| Formula | Space group | System | Functional | Remark | Result | measured |
|---|---|---|---|---|---|---|
| rhombohedral Cu1 Ir1 O2 | R-3m | - | HSE06 | - | theoretical smallest direct gap 2.98 eV | - |
| Ca3BC17 | Amm2 | - | r2SCAN | - | bulk elastic modulus 163 GPa | - |
| tetragonal Hg1 Se2 Tl2 | I4/mmm | - | HSE06 | - | theoretical smallest direct gap 0.58 eV | - |
| K2RuOsO6 | R3 | - | r²SCAN+rVV10 | - | elastic shear modulus 33 GPa; Young's modulus E 87 GPa | - |
| rhombohedral Ga2 Li4 Zn1 | R3m | - | r2SCAN | - | density ρ 3.78 g/cc; energy above the convex hull of competing phases 17 meV per atom; atomisation energy per atom 2.23 eV per atom; DOS at the Fermi level 0.20 per eV per atom | - |
| orthorhombic Er2 S5 Sn1 | Imm2 | - | r2SCAN | - | atomic volume 26 Å³ per atom | - |
| cubic Be1 Ni1 Si1 | F-43m | - | r2SCAN | - | atomic volume 12 Å³ per atom | - |
| rhombohedral Al2 Bi1 Sb1 | R3m | - | HSE06 | - | theoretical VBM–CBM gap 1.1 eV | - |
| tetragonal Al2 Bi1 Te4 | P4/nnc | - | r2SCAN | - | atomic volume 35 Å³ per atom | - |
| tetragonal Ag3 Li6 Sn1 | P4/mmm | - | r2SCAN | - | total magnetic moment per atom 0.0 μB/atom | - |
| orthorhombic Cu1 F6 Ga1 Li2 | Pnnm | - | r²SCAN+D4 | - | elastic shear modulus 30 GPa; Young's modulus E 78 GPa | - |
| orthorhombic Si2 Te1 | Cmcm | - | r²SCAN+D4, with independent particles | - | extinction coefficient k of the film at 365 nm 1.22; 365 nm refractive index (RI) of the film 4.24 | - |
| hexagonal C4 Hg1 K1 | P6/mmm | - | r2SCAN | - | atomic volume 18 Å³ per atom | - |
| hexagonal Be1 Si1 Te1 Zr2 | P-6m2 | - | r2SCAN | - | E_f -0.9 eV per atom | - |
| wurtzite BeTe | P6_3mc | temperature: 300, bands: hse06, carriers: holes, doping: 19 | AMSET (r²SCAN's bands fitted to HSE06's, with spin-orbit coupling) | - | AMSET-calculated hole mobility μ_h at 300 K 596 cm²/(V s); hole drift mobility along the second-best axis at T = 300 K from AMSET 758 cm²/(V s); POP share of the total hole scattering rate at 300 K (pure crystal) 76 %; polar optical phonon scattering rate of holes in the pure crystal at 300 K 5.9 per ps; μ_h (p = 10¹⁹ cm⁻³, 300 K, AMSET) 128 cm²/(V s); AMSET electrical conductivity at 300 K for a hole concentration of 10¹⁹ cm⁻³ 206 S/cm | BeTe (zincblende, F-43m): hole mobility 20 cm²/(V s) (298 K) |
| Nb12SnGe3 | Fm-3 | - | r2SCAN | - | atomic volume 17 Å³ per atom | - |
| hexagonal Al4 Ca3 Si4 Sr1 | P-6m2 | - | r²SCAN with the coupling to phonons | - | Sommerfeld constant γ from r2SCAN 18.18 mJ/(mol K²) | - |
| hexagonal B4 Mo1 Ru1 | P-6m2 | - | r2SCAN | - | E_f -0.3 eV per atom | - |
| monoclinic Ba4 C3 Ca2 N6 O9 Si3 | C2/c | - | PBE0 | - | E_f -2.1 eV per atom | - |
| tetragonal F5 N1 W1 Zn1 | P4 | - | r²SCANh | without LO-TO splitting | highest phonon wavenumber at q = 0 (without LO–TO splitting) 1037 cm^-1 | - |
| BaLaGaO4 | P212121 | temperature: 300 | Boltzmann equation in the hybrid HSE06 | - | average lattice thermal conductivity at 300 K from the Boltzmann transport equation (HSE06) 1.78 W/mK; phonon thermal conductivity κ_ph in the direction where it is lowest, from the Boltzmann equation with HSE06 at 300 K 1.70 W/mK; highest-to-lowest directional ratio of lattice thermal conductivity κ_l at 300 K obtained by solving the BTE with HSE06 1.08; mean phonon Γ/ω (HSE06, 300 K) 3.7 %; off-diagonal share of the lattice thermal conductivity at 300 K in an HSE06 BTE calculation 26.16 % | - |
| cubic Al3 Mg1 Si4 | Im-3m | - | r²SCAN, from the optical spectrum | - | intraband plasma frequency 12.45 eV | - |
| tetragonal Be1 C4 N2 Si5 | P-4m2 | carriers: electrons | a model fitted to full electron-phonon transport (PBEsol, on bands fitted to HSE06's) | - | maximum n-type power factor (direction-averaged, from a model fitted to full matrix elements) 87 μW/(cm K²) | - |
| monoclinic Hg1 Mg1 Na3 O6 Sb1 | C2 | temperature: 300 | Boltzmann equation in PET-MAD, on a structure that the potential relaxed and DFT didn't | - | orientationally averaged κ_ph at T = 300 K from the BTE with MLIP force constants 1.92 W/mK; lattice thermal conductivity along the most conductive direction at 300 K from the Boltzmann transport equation with a machine-learned potential 2.37 W/mK; smallest principal value of the MLIP-based BTE lattice thermal conductivity tensor at 300 K 1.42 W/mK; MLIP-based Boltzmann-transport lattice thermal conductivity anisotropy (highest/lowest direction) at 300 K 1.67; orientation-averaged phonon thermal conductivity at 300 K excluding phonon-isotope scattering (BTE with MLIP force constants) 1.93 W/mK; mean frequency-normalised phonon linewidth at 300 K from MLIP-based Boltzmann transport 3.99 % | - |